Compound	Space group	System	observed	Functional	Result
bilayer nickelate La3Ni2O6	-	at 8 GPa	-	DFT-r2SCAN	volume change -4.753 %
orthorhombic MgPbSe2	Pmmn, #59	-	-	DFT (LDA)	reflectance at 589 nm 45.09 %; refractive index at 589 nm 4.298; refractive index at 193 nm 1.509; absorption index k at 193 nm 1.620
Co5Pd2	Immm	spins ferromagnetic	-	DFT-PBEsol	lattice parameter a 2.575 Å; length of lattice vector b 3.475 Å; c-axis length 18.35 Å; crystal density 10.26 g/cm³; average distance from each atom to its closest neighbor 2.438 Å
tetragonal Au2Sn2Y	P4/nmm, #129	at the lattice parameters of YCu2Sn2	-	DFT-PBEsol	average distance from each atom to its closest neighbor 2.658 Å; average Au-site bond length (first coordination sphere) 2.577 Å
HfMnAu6	C2/m	-	-	DFT-PBEsol	polycrystalline longitudinal elastic wave velocity v_l 3.587 km/s; polycrystalline shear wave velocity 1.557 km/s; Debye temperature derived from elastic moduli 203.7 K
hexagonal HfIrSi	P-62m, #189	-	HfIrSi (C37 (Co2Si type), Pnma): band gap 0 eV (a metal, no gap)	DFT-HSE06	calculated E_g 0.00 eV
CeRhCoSnSi	Imm2	-	-	SevenNet-0 (machine-learned potential)	cell volume per atom 18.8 Å^3/atom
tetragonal FePd2Zr	I4/mmm, #139	-	-	EAM (force field)	G_H 36.54 GPa; E_VRH 102.7 GPa; elastic stiffness c11 198.4 GPa; elastic stiffness c12 182.2 GPa; elastic stiffness c13 161.2 GPa; elastic stiffness c33 223.2 GPa